## BaSrZn (space group P4/nmm)
r²SCAN+rVV10 results
strain ε of the layer when freed from the bulk: -1.4 %
interlayer d-spacing of the bulk: 7.33 Å
minimum interlayer atom–atom distance: 4.39 Å

## Ti2CF2 (space group P-3m1)
r²SCAN+rVV10 results
strain ε of the layer when freed from the bulk: -0.2 %
interlayer d-spacing of the bulk: 6.94 Å
minimum interlayer atom–atom distance: 2.83 Å

## Sr2CoIrSi2 (space group P-4m2)
r²SCAN+rVV10 results
strain ε of the layer when freed from the bulk: 0.0 %
interlayer d-spacing of the bulk: 8.86 Å
minimum interlayer atom–atom distance: 4.46 Å

## Ba4N2F (space group R-3m)
r²SCAN+rVV10 results
strain ε of the layer when freed from the bulk: -0.4 %
interlayer d-spacing of the bulk: 14.20 Å
minimum interlayer atom–atom distance: 5.21 Å

## TiNb2S6 (space group C2/m)
r²SCAN+rVV10 results
strain ε of the layer when freed from the bulk: 0.0 %
interlayer d-spacing of the bulk: 5.86 Å
minimum interlayer atom–atom distance: 3.45 Å

## Zr2PS2 (space group R-3m)
r²SCAN+rVV10 results
strain ε of the layer when freed from the bulk: 0.0 %
interlayer d-spacing of the bulk: 8.94 Å
minimum interlayer atom–atom distance: 3.62 Å

## CuTe (space group P4/nmm)
r²SCAN+rVV10 results
strain ε of the layer when freed from the bulk: -3.5 %
interlayer d-spacing of the bulk: 6.24 Å
minimum interlayer atom–atom distance: 3.85 Å

## MoSeS (space group P-3m1)
r²SCAN+rVV10 results
strain ε of the layer when freed from the bulk: 0.0 %
interlayer d-spacing of the bulk: 6.39 Å
minimum interlayer atom–atom distance: 3.61 Å

## TaWS4 (space group Pm)
r²SCAN+rVV10 results
strain ε of the layer when freed from the bulk: 0.0 %
interlayer d-spacing of the bulk: 6.09 Å
minimum interlayer atom–atom distance: 3.52 Å

## Sb2Br9 (space group P-3m1)
r²SCAN+rVV10 results
strain ε of the layer when freed from the bulk: 0.0 %
interlayer d-spacing of the bulk: 9.21 Å
minimum interlayer atom–atom distance: 3.80 Å

## Co2PdTe6 (space group P-31m)
r²SCAN+rVV10 results
strain ε of the layer when freed from the bulk: -4.9 %
interlayer d-spacing of the bulk: 5.34 Å
minimum interlayer atom–atom distance: 3.37 Å

## Ca2IrSi (space group R3m)
r²SCAN+rVV10 results
strain ε of the layer when freed from the bulk: 1.9 %
interlayer d-spacing of the bulk: 7.65 Å
minimum interlayer atom–atom distance: 4.36 Å